Computed values

Compound  Symmetry  System  Functional  Remark  ΔE_sub [eV]
MgRhPdZn  F-43m  Cd substituting for Mg, 1 in 8  hybrid DFT (HSE06)  -  1.0
In2Ga2P3As  Pm  Pb substituting for In (site 1 of 4), 1 in 8  BEEF-vdW  doubtful: it includes the strain energy of another functional's geometry  1.4
TiHfSe₃Te  P2₁/m, no. 11  Nb substituting for Ti (NbTi), substitution level 1/4  DFT (PBEsol)  doubtful: it includes the strain energy of another functional's geometry  1.0
TiNi3Si8  R-3m  Pd substituting for Ni (site 2 of 2), 1 in 12  DFT (r2SCAN)  -  0.9
GaAu₂Sr  P6₃/mmc, no. 194  Cd substituting for Au (CdAu), substitution level 1/16  mBEEF  doubtful: it includes the strain energy of another functional's geometry  0.8
In3Ga3As4Sb2  Pmm2  P substituting for Sb (next to 4 In), 1 in 4  DFT (r2SCAN)  -  -0.5
Zn₆CdMgS₈  P4̄2m, no. 111  In substituting for Zn (InZn) (site 1 of 3), substitution level 1/12  r2SCAN+rVV10  -  1.8
Al₂Ga₄PAs₅  R3, no. 146  Sb substituting for P (SbP), substitution level 1/4  rVV10  doubtful: it includes the strain energy of another functional's geometry  0.7
IrMo₃  Pm3̄n, no. 223  Cu substituting for Ir (CuIr), substitution level 1/8  TM  doubtful: it includes the strain energy of another functional's geometry  0.8
Zr₂Al₄C₅  C2/m, no. 12  Hg substituting for Al (HgAl) (site 1 of 2), substitution level 1/12  DFT (PBEsol)  doubtful: it relaxed to a cell whose proportions differ from the given one's by over 8%  5.1
Hg₃Se₂Te  Cc, no. 9  As substituting for Te (AsTe), substitution level 1/6  DFT (PBEsol)  -  0.9
D024 Pt₃Ti  -  W substituting for Ti (WTi) (site 1 of 2), substitution level 1/8  DFT (PBEsol)  -  2.7
In4Al4As5Sb3  Cm  S substituting for As (site 3 of 5), 1 in 10  r2SCAN+rVV10  doubtful: it includes the strain energy of another functional's geometry  -0.1
Sn₃Te₄  R3̄m, no. 166  Bi substituting for Sn (BiSn) (site 2 of 2), substitution level 1/12  r2SCAN+rVV10  -  0.1
PdCaF₄  I4/mcm, no. 140  Bi substituting for Ca (BiCa), substitution level 1/4  WC  doubtful: it includes the strain energy of another functional's geometry  5.4
AlGa₃P₂Sb₂  Cmm2, no. 35  B substituting for Ga (BGa) (site 2 of 2), substitution level 1/12  PET-OMat-S (machine-learned potential)  -  1.5
Mo₂TiZrSi₄  Pmm2, no. 25  Hf substituting for Zr (HfZr), substitution level 1/4  DFT (PBEsol)  -  0.0
Ru3Sn7  Im-3m  Os substituting for Ru, 1 in 12  DFT (r2SCAN)  -  0.7
ordered AlAs₀.₅Sb₀.₅  Cm, no. 8  Se substituting for Sb (SeSb) (site 1 of 3), substitution level 1/8  DFT (PBEsol)  -  -1.3
Ga₃In₂P₂Sb₃  Cm, no. 8  Mg substituting for In (MgIn) (next to 2 P and 2 Sb), substitution level 1/6  hybrid DFT (HSE06)  doubtful: it includes the strain energy of another functional's geometry  0.0
A15 AlNb₃  -  Ni substituting for Al (NiAl), substitution level 1/8  DFT (PBEsol)  -  0.5
rock-salt MgSe  -  Cl substituting for Se (ClSe), substitution level 1/27  DFT (PBEsol)  doubtful  0.2
Ni₁₂Pt₃Fe  Fmmm, no. 69  Co substituting for Ni (CoNi) (next to 8 Ni and 4 Pt), substitution level 1/24  DFT (r2SCAN)  -  0.0
tetragonal TiSrO₃  I4/mcm, no. 140  Ag substituting for Ti (AgTi), substitution level 1/8  PET-OMat-S (machine-learned potential)  -  11.0